Ca3FeO4 (Pm-3m) was studied in PET-OMat-S (machine-learned potential), where its Debye temperature derived from elastic moduli equals 575.1 K.
Within PBEsol, tetragonal Na5HCl4 (I4/mmm) is found to have a Debye temperature derived from elastic moduli of 329.3 K.
Within PBEsol, monoclinic Cu2Al2STe3 (C2) is found to have a Debye temperature derived from elastic moduli of 266.6 K.
rhombohedral Ba-Ir-Ga compound BaIrGa2 (R-3m) was studied in PBEsol, where its Debye temperature derived from elastic moduli equals 220.8 K.
Within PET-OMAD-S (machine-learned potential), monoclinic Zn2Si2AsP3 (C2) is found to have a Debye temperature derived from elastic moduli of 446.2 K.
orthorhombic Sc3RhGaAl2Sn2 (Amm2) was studied in PBEsol, where its Debye temperature derived from elastic moduli equals 393.1 K.
monoclinic Sc6P2As3Sb (C2/m) was studied in PBEsol, where its Debye temperature derived from elastic moduli equals 415.1 K.
Within MACE-MPA-0 (machine-learned potential), Mn4NiPd5Cu2 (I4/mmm) is found to have a Debye temperature derived from elastic moduli of 272.7 K.
orthorhombic Cu-Al-Zn-Ga compound Cu10AlZn3Ga2 (Amm2) was studied in PET-OMAD-S (machine-learned potential), where its Debye temperature derived from elastic moduli equals 356.2 K.
orthorhombic Ti-Rh-Al compound TiRh6Al5 (Cmmm) was studied in PBEsol, where its Debye temperature derived from elastic moduli equals 444.4 K.
Within r2SCAN, tetragonal ordered Hf0.5Ti0.5O2 (I41md) is found to have a Debye temperature derived from elastic moduli of 580.8 K.
trigonal Ag3Al2GaS6 (silver aluminum gallium sulfide) (P31m) was studied in r2SCAN, where its Debye temperature derived from elastic moduli equals 322.1 K.
triclinic Cu4ZnCdGe2S4Te4 (P1) was studied in MACE-MPA-0 (machine-learned potential), where its Debye temperature derived from elastic moduli equals 219.3 K.
monoclinic Mg-Pd-Zn compound Mg2Pd3Zn4 (C2/m) was studied in PBEsol, where its Debye temperature derived from elastic moduli equals 296.3 K.
Within r2SCAN, RhIr3 (Fmmm) is found to have a Debye temperature derived from elastic moduli of 458.4 K.
Within PET-OMAD-S (machine-learned potential), monoclinic K2SnSeTe (P21/m) is found to have a Debye temperature derived from elastic moduli of 161.5 K.